DFT results

Q: What does rev-vdW-DF2//r2SCAN+rVV10 give for the reaction HCl(g) → Cl(surface) + 1/2 H2(g) on Ir(111) + 11.8 Cl/nm² (adsorbed on the bare surface) (0.76 nm² surface cell) (remark: r2SCAN+rVV10 missed its lab check; a rebuilt layer, which a real surface needn't reach)?
A: The ΔEr averaged over coverage from 0 to this value is -0.44 eV.